At the r²SCAN+rVV10 level, the band of the Si-O stretch of OH bonded to Hf and Si (mixed with the torsion of OH bonded to Si; 2 modes per cell) at the reacting site before the step Hf-O-H* + HfCl4 → Hf-O-HfCl3* + HCl (earlier: HfCl4 binds at O-H and loses Cl as HCl, then H2O replaces the grafted group's Cl with OH, releasing HCl (three times)) on α-cristobalite SiO2(101) slab bearing 4.9 single silanols (≡Si-OH) per square nanometer of surface (lateral cell size 1.6 nm²) (remark: such values missed their lab check in r2SCAN+rVV10) shows a harmonic wavenumber of the lowest mode in the band of 839 cm^-1, a highest harmonic frequency in the band of 857 cm^-1, a ν̃_harm (E ⊥ surface) of 855 cm^-1 and an ω_harm (E ∥ surface) of 842 cm^-1.